Crystal & Space group & Functional & Result \\
\hline
trigonal zinc hafnium nitride ZnHfN$_2$ & P3m1 & Boltzmann equation in the hybrid HSE06 & coherence (tunnelling) conductivity normalised to total κ$_L$ at 300 K (HSE06 + BTE) 2.04 %; max-to-min anisotropy ratio of the phonon thermal conductivity at 300 K from HSE06 BTE calculations 1.17; phonon thermal conductivity κ$_{ph}$ in the direction where it is lowest, from the Boltzmann equation with HSE06 at 300 K 9.08 W m⁻¹ K⁻¹; HSE06-BTE average phonon linewidth normalized by frequency at 300 K 2.91 %; direction-averaged lattice thermal conductivity κ$_{lat}$ at 300 K from the HSE06 phonon BTE 10.08 W m⁻¹ K⁻¹; orientation-averaged phonon thermal conductivity at 300 K for a crystallite size of 20 nm, calculated with the HSE06 hybrid functional 3.97 W m⁻¹ K⁻¹ \\
Ba2ZnN2 & I4/mmm & Boltzmann equation in the hybrid HSE06 & coherence (tunnelling) conductivity normalised to total κ$_L$ at 300 K (HSE06 + BTE) 8.34 %; max-to-min anisotropy ratio of the phonon thermal conductivity at 300 K from HSE06 BTE calculations 1.16; lowest principal lattice thermal conductivity κ$_{lat}$ at T = 300 K with the HSE06 hybrid functional 2.29 W m⁻¹ K⁻¹; HSE06-BTE average phonon linewidth normalized by frequency at 300 K 5.16 %; direction-averaged lattice thermal conductivity κ$_{lat}$ at 300 K from the HSE06 phonon BTE 2.41 W m⁻¹ K⁻¹ \\
trigonal actinium oxide & P$\bar{3}$m1 & Boltzmann equation in the hybrid HSE06 & coherence (tunnelling) conductivity normalised to total κ$_L$ at 300 K (HSE06 + BTE) 6.90 %; max-to-min anisotropy ratio of the phonon thermal conductivity at 300 K from HSE06 BTE calculations 1.17; lowest principal lattice thermal conductivity κ$_{lat}$ at T = 300 K with the HSE06 hybrid functional 2.75 W m⁻¹ K⁻¹; HSE06-BTE average phonon linewidth normalized by frequency at 300 K 4.13 %; direction-averaged lattice thermal conductivity κ$_{lat}$ at 300 K from the HSE06 phonon BTE 3.06 W m⁻¹ K⁻¹ \\
hexagonal thallium scandium nitride TlSc$_4$N$_3$ & P6$_3$/mmc & Boltzmann equation in the hybrid HSE06 & coherence (tunnelling) conductivity normalised to total κ$_L$ at 300 K (HSE06 + BTE) 1.00 %; average frequency-normalised phonon broadening at 300 K at the HSE06 level 0.7 % \\
α-bismuth tetratitanate & - & Boltzmann equation in the hybrid HSE06 & coherence (tunnelling) conductivity normalised to total κ$_L$ at 300 K (HSE06 + BTE) 32.69 %; max-to-min anisotropy ratio of the phonon thermal conductivity at 300 K from HSE06 BTE calculations 1.39; lowest principal lattice thermal conductivity κ$_{lat}$ at T = 300 K with the HSE06 hybrid functional 2.34 W m⁻¹ K⁻¹; HSE06-BTE average phonon linewidth normalized by frequency at 300 K 3.79 %; direction-averaged lattice thermal conductivity κ$_{lat}$ at 300 K from the HSE06 phonon BTE 2.79 W m⁻¹ K⁻¹ \\
trigonal cadmium zinc oxide CdZn$_3$O$_4$ & P3m1 & Boltzmann equation in the hybrid HSE06 & coherence (tunnelling) conductivity normalised to total κ$_L$ at 300 K (HSE06 + BTE) 0.80 %; max-to-min anisotropy ratio of the phonon thermal conductivity at 300 K from HSE06 BTE calculations 1.79; phonon thermal conductivity κ$_{ph}$ in the direction where it is lowest, from the Boltzmann equation with HSE06 at 300 K 10.92 W m⁻¹ K⁻¹; HSE06-BTE average phonon linewidth normalized by frequency at 300 K 1.24 %; average lattice thermal conductivity at 300 K (HSE06) 16.6 W m⁻¹ K⁻¹ \\
CaAl4O7 & C2/c & Boltzmann equation in the hybrid HSE06 & coherence (tunnelling) conductivity normalised to total κ$_L$ at 300 K (HSE06 + BTE) 7.15 %; max-to-min anisotropy ratio of the phonon thermal conductivity at 300 K from HSE06 BTE calculations 1.49; phonon thermal conductivity κ$_{ph}$ in the direction where it is lowest, from the Boltzmann equation with HSE06 at 300 K 8.21 W m⁻¹ K⁻¹; average frequency-normalised phonon broadening at 300 K at the HSE06 level 1.2 %; average lattice thermal conductivity at 300 K (HSE06) 9.79 W m⁻¹ K⁻¹ \\
orthorhombic SbO(AsO$_4$) & P2$_1$2$_1$2$_1$ & Boltzmann equation in the hybrid HSE06 & coherence (tunnelling) conductivity normalised to total κ$_L$ at 300 K (HSE06 + BTE) 6.20 %; max-to-min anisotropy ratio of the phonon thermal conductivity at 300 K from HSE06 BTE calculations 2.67; phonon thermal conductivity κ$_{ph}$ in the direction where it is lowest, from the Boltzmann equation with HSE06 at 300 K 2.67 W m⁻¹ K⁻¹; HSE06-BTE average phonon linewidth normalized by frequency at 300 K 1.50 %; average lattice thermal conductivity at 300 K (HSE06) 4.48 W m⁻¹ K⁻¹ \\
double perovskite LiSm$_2$OsO$_6$ & - & Boltzmann equation in the hybrid HSE06 & coherence (tunnelling) conductivity normalised to total κ$_L$ at 300 K (HSE06 + BTE) 11.49 %; HSE06-BTE average phonon linewidth normalized by frequency at 300 K 3.65 % \\
FeTa2O6 & P42/mnm & Boltzmann equation in the hybrid HSE06 & coherence (tunnelling) conductivity normalised to total κ$_L$ at 300 K (HSE06 + BTE) 10.66 %; HSE06-BTE average phonon linewidth normalized by frequency at 300 K 3.10 % \\
copper magnesium oxide (CuMgO2) & Cmme, orthorhombic & Boltzmann equation in the hybrid HSE06 & coherence (tunnelling) conductivity normalised to total κ$_L$ at 300 K (HSE06 + BTE) 2.36 %; HSE06-BTE average phonon linewidth normalized by frequency at 300 K 1.53 % \\
Mn4Ta2O9 & P-3c1 & Boltzmann equation in the hybrid HSE06 & coherence (tunnelling) conductivity normalised to total κ$_L$ at 300 K (HSE06 + BTE) 14.85 %; average frequency-normalised phonon broadening at 300 K at the HSE06 level 3.4 % \\